DFT results

Formula  Space group  Method  Interband ε2 (0.5 eV)  Interband ε2 (0.75 eV)  Interband ε2 (1 eV)  Interband ε2 (1.25 eV)  Interband ε2 (1.5 eV)  Interband ε2 (2 eV)
La2PtAu3  Pmm2, No. 25  r²SCAN  41  30  21  18  15  9.1